Simulation summary

At the rigid-ion Morse (force field) level, a (10-10)-oriented CaZnO2 surface in P3_121 (6.3 Å thick film) shows a surface energy of 1.18 J m⁻². At the optB88-vdW level, Bi substituting for Hg in CdHgZn2Te4 in Cm (1 in 4) (remark: doubtful: it includes the strain energy of another functional's geometry) shows a substitution energy of 1.00 eV. According to DFT-PBEsol, Nb5Te in Cmmm has a N(E) within ~0.2 eV of E_F of 0.731 states/eV per atom. At the HSE12s+SOC level, a (110)-oriented TaWGe2Si2 surface in P4/mmm (11.6 Å thick film) (remark: doubtful: it includes the strain energy of another functional's geometry) shows a surface energy of 2.21 J m⁻².